DFT results

r²SCAN gives silicon ditelluride [Pa-3, cubic] a density of states within about 0.4 eV of the Fermi level of 0.554 states/eV per atom.

HSEsol predicts that SrPtSnSiGe [P4mm, tetragonal] (superlattice period 1 + 1) has a density of states within about 0.4 eV of the Fermi level of 0.239 states/eV per atom.

MS2 predicts that Pd2B [Pnnm, orthorhombic] has a density of states within about 0.4 eV of the Fermi level of 0.265 states/eV per atom.

PBEsol predicts that PbSeS [P4/mbm, tetragonal] (superlattice period 1 + 1) has a density of states within about 0.4 eV of the Fermi level of 0.086 states/eV per atom.